Simulation summary

With DFT-PBEsol, we obtain for the sodium lithium molybdenum oxide Na2Li2MoO4 in C2/m, #12 a density of states within about 0.2 eV of the Fermi level of 0.363 states/eV per atom and a spin polarisation near the Fermi level of 97.55 %.
Calculations on Sc6CN2 in C2/m with BLYP (remark: doubtful: it includes the strain energy of another functional's geometry) yield an energy of formation of -1.07 eV/atom.
Calculations on Ga5In3N5As3 in Pm, #6 with DFT-PBEsol yield an energy of formation of 0.14 eV/atom.
Calculations on Nb2Co2SiGe in P-4m2, #115 (uniaxially strained by +2.4% along [001]) with MACE-MPA-0 (machine-learned potential) yield an energy relative to the unstrained cell of 5.375 meV/atom and a uniaxial stress, positive in tension of 4.586 GPa.
With SevenNet-l3i5 (machine-learned potential), we obtain for MnZn2Al6 in P-62c an elastic constant C44 of 27.00 GPa, a Poisson's ratio (Hill average) of 0.373, a longitudinal speed of sound in a polycrystal of 5.505 km/s, a transverse speed of sound in a polycrystal of 2.476 km/s and an elastic Debye temperature of 336.4 K.
With DFT-PBEsol, we obtain for Li2InGaSe2Te2 in Aem2, #39 a mean electron mass of 0.20 m_e.
Calculations on Ru3Ni3Ge2Si2 in Cm, #8 ((010) biaxial strain, ε = +1%) with DFT (LDA) yield a computed band gap of 0.00 eV.
With DFT-PBEsol, we obtain for intermetallic MnCo4Al5 in P4/mmm, #123 a density of states within about 0.2 eV of the Fermi level of 0.470 states/eV per atom, a spin polarisation near the Fermi level of -17.78 %, a largest spin moment on one atom of 1.921 μB, a magnetocrystalline anisotropy (positive for an easy axis) of 0.037 meV/atom, a magnetocrystalline anisotropy per volume (positive for an easy axis) of 0.515 MJ/m³ and an orbital moment of the most magnetic element of 0.033 μB.
Calculations on intermetallic Mg2Ni2Al in Immm, #71 with PBEsol+DMFT yield a largest lasting moment of a d shell in the paramagnet of 0.023 μB, a largest instantaneous moment of a d shell of 0.894 μB and a mass enhancement of the quasiparticles of 1.123.
Calculations on Ta3VC4 in Pm-3m with PET-MAD-S 1.6 (machine-learned potential) yield a longitudinal speed of sound in a polycrystal of 6.053 km/s, a transverse speed of sound in a polycrystal of 3.495 km/s and an elastic Debye temperature of 524.9 K.
Calculations on Cd5Hg3Se6Te2 in R3m (+0.75% uniaxial strain along [1-100]) with HISS yield a computed smallest direct gap of 0.520 eV, an energy relative to the unstrained cell of 0.283 meV/atom and a uniaxial stress, positive in tension of 0.395 GPa.
With DFT-r2SCAN, we obtain for TlSe-type InGaTe2 in I4/mcm, #140 (uniaxially strained by +1% along [100]) an energy relative to the unstrained cell of 0.228 meV/atom and a uniaxial stress, positive in tension of 0.266 GPa.
With DFT-PBEsol, we obtain for SrPdPO6 in P312, #149 (remark: doubtful: the average over energy may be far from the value at the Fermi level itself, and can even change the other way) a density of states within about 0.2 eV of the Fermi level of 0.602 states/eV per atom.
Calculations on intermetallic Ta4RhNi in I422, #97 with SOGGA11 yield an energy of formation of -0.32 eV/atom.
Calculations on La2NiLiGe4 in Amm2 with SevenNet-0 (machine-learned potential) yield a volume of 20.2 Å³/atom.
With DFT-r2SCAN, we obtain for intermetallic FeCoPtNi in Pmmm, #47 ((001) biaxial strain, ε = +0.5%) (remark: doubtful) a mean Fermi velocity of 4.698 10⁵ m/s.
Calculations on the magnesium nickel oxide MgNi2O5 in Cmcm, #63 (collinear AFM, moments changing sign from one (110) plane to the next) with DFT-PBEsol yield a volume of 12.6 Å³/atom.
With DFT-r2SCAN, we obtain for Mn4C in Pm-3m (on the lattice of Mn4N) a mean distance to the nearest neighbour of 2.157 Å and a mean distance from the C site to its 6 nearest neighbours of 1.992 Å.
With DFT-r2SCAN, we obtain for the scandium copper carbide Sc2CuC2 in C2/m, #12 a density of 4.277 g/cm³, a mean distance to the nearest neighbour of 2.036 Å, a lattice constant a of 10.33 Å, a lattice constant b of 4.678 Å, a lattice constant c of 6.574 Å and a β of the conventional cell of 119.8 °.
With EV93, we obtain for RbTaP2O8 in C2/m (+0.5% uniaxial strain along [001]) (remark: doubtful) a mean electron mass of 1.16 m_e.
With vdW-DF3-opt1, we obtain for the cadmium zirconium nitride CdZrN2 in P3m1, #156 a volume of 13.8 Å³/atom.
Calculations on the strontium aluminum tin germanide Sr3Al2SnGe in Imm2, #44 with PET-OMat-S (machine-learned potential) yield a shear modulus (Hill average) of 26.52 GPa, a Young's modulus (Hill average) of 64.41 GPa, a Poisson's ratio (Hill average) of 0.214, a longitudinal speed of sound in a polycrystal of 4.292 km/s, a transverse speed of sound in a polycrystal of 2.588 km/s and an elastic Debye temperature of 272.8 K.
With WC, we obtain for intermetallic Rh7Cd in Fm-3m, #225 (remark: without LO-TO splitting) a top optical phonon of 266 cm-1.
Calculations on baddeleyite-type TiO2 in P21/c (+3% uniaxial strain along [010]) with mBEEF yield a hole mass (harmonic mean over directions) of 1.061 m_e. As measured, unstrained TiO2 (anatase, I41/amd) has a hole mass of 0.8 m_e (298 K).